Calculated properties

compound	space group	system	method	result
AlGa	I4/mmm	-	r2SCAN	density 4.68 g/cm3; total DOS at the Fermi energy 0.326 per eV per atom
BeSiZr	P-6m2	-	r2SCAN	r2SCAN resistivity of a square wire of width 8 nm at 300 K 60.8 μΩ cm
Li3NbS4	P-43m	temperature: 600, bands: hse06, doping: 21	Boltzmann transport at a constant relaxation time (r2SCAN's bands fitted to HSE06's, with spin-orbit coupling)	Seebeck coefficient at 600 K and an electron concentration of 10²¹ cm⁻³ in the constant relaxation time approximation -170 uV/K; conductivity effective mass m*_c at 600 K for an electron concentration of 10²¹ cm⁻³ 2.61 m_0; n-type Fermi surface complexity factor N_v*K* (10²¹ cm⁻³, 600 K) 1.7; doping-optimized n-type power factor at 600 K for a 10 fs scattering time 31.3 μW/(cm K²); maximum n-type power factor along the best axis at 600 K (τ = 10 fs) 31.3 μW/(cm K²); thermoelectric power factor (PF) anisotropy ratio, best/worst axis, with electron doping optimized for the best axis (T = 600 K) 1.0
BaNa2S4Sn	I-42m	-	r2SCAN	lightest principal electron mass 0.48 m_0; maximum directional electron effective mass 0.52 m_0; conduction-band density of states effective mass 0.46 m_0; vertical energy gap from the conduction band edge to the next band up 0.97 eV; closest approach in energy of the next band to the lowest conduction band in the vicinity of the CBM 0.91 eV; effective hole mass m_h* along the direction of smallest mass 1.22 m_0